| Crystal | System | Functional | Result |
|---|---|---|---|
| antipolar orthorhombic Pbca ZrO$_{2}$ with cation fractions of 3.12% silicon and 3.12% cerium | 0 GPa, Zr$_{30}$SiCeO$_{64}$ quasirandom supercell, single configuration | r2SCAN+rVV10 | effective coordination number of Si 4.7; mean bond length of Si 1.767 Å; effective coordination number of Zr 6.8; mean bond length of Zr 2.148 Å; effective coordination number of Ce 6.7; mean bond length of Ce 2.257 Å |
| antipolar orthorhombic Pbca HfO$_{2}$ with cation fractions of 3.12% silicon and 3.12% tin | 0 GPa, Hf$_{30}$SiSnO$_{64}$ quasirandom supercell, single configuration | r2SCAN+rVV10 | effective coordination number of Si 4.7; mean bond length of Si 1.771 Å; effective coordination number of Hf 6.8; mean bond length of Hf 2.132 Å; effective coordination number of Sn 6.7; mean bond length of Sn 2.121 Å |